Simulation summary

We ran MACE-MPA-0 (machine-learned potential) on CsCO3 (R-3c) (remark: doubtful: it relaxed to a cell whose proportions differ from the given one's by over 8%; without LO-TO splitting) and found that its highest zone-center phonon is 1337 cm-1. When hexagonal ordered V2Ge0.5Si0.5N (P-6m2) is calculated with PET-OMat-S (machine-learned potential) (remark: without LO-TO splitting), the highest zone-center phonon is 574 cm-1. When RbCa2Cl5 (Immm) is calculated with DFT (PBEsol) (remark: without LO-TO splitting), the highest zone-center phonon is 253 cm-1. We ran PET-OMat-S (machine-learned potential) on rhombohedral Y2Pd4Sn (R-3m) (remark: without LO-TO splitting) and found that its highest zone-center phonon is 180 cm-1. When Fe5PtPdNi3 (Amm2) is calculated with EAM (force field) (remark: without LO-TO splitting), the highest zone-center phonon is 274 cm-1. We ran DFT (PBEsol) on tetragonal NbW2Mo4 (I4mm) (remark: without LO-TO splitting) and found that its highest zone-center phonon is 263 cm-1. We ran DFT (PBEsol) on MgMnBi2S4Br2 (C2/m) (remark: not the ground state; without LO-TO splitting) and found that its highest zone-center phonon is 314 cm-1. We ran DFT (PBEsol) on tetragonal Hf5Mn4Ru (P4/mmm) (remark: without LO-TO splitting) and found that its highest zone-center phonon is 229 cm-1. We ran Stillinger-Weber (force field) on tetragonal ordered Hg0.5Zn0.5Se (I-42d) (remark: without LO-TO splitting) and found that its highest zone-center phonon is 313 cm-1. When trigonal W2RuNi2Si4 (P3m1) is calculated with DFT (PBEsol) (remark: without LO-TO splitting), the highest zone-center phonon is 355 cm-1. We ran rVV10 on Fe2Te (P-3m1) (remark: without LO-TO splitting) and found that its highest zone-center phonon is 266 cm-1. When η-Ti3N2 (R-3m) is calculated with DFT (PBEsol) (remark: without LO-TO splitting), the highest zone-center phonon is 562 cm-1. We ran DFT (PBEsol) on rhombohedral Al2NP (R3m) (remark: without LO-TO splitting) and found that its highest zone-center phonon is 641 cm-1. We ran DFT (PBEsol) on BaSr3Zn2 (P4mm) (remark: without LO-TO splitting) and found that its highest zone-center phonon is 115 cm-1. When tetragonal Sr4Ca3 (I4/mmm) is calculated with PET-MAD-S 1.6 (machine-learned potential) (remark: doubtful: it relaxed to a cell whose proportions differ from the given one's by over 8%; without LO-TO splitting), the highest zone-center phonon is 146 cm-1. When orthorhombic FeCo4Pt5 (Pmmm) is calculated with DFT (PBEsol) (remark: without LO-TO splitting), the highest zone-center phonon is 242 cm-1.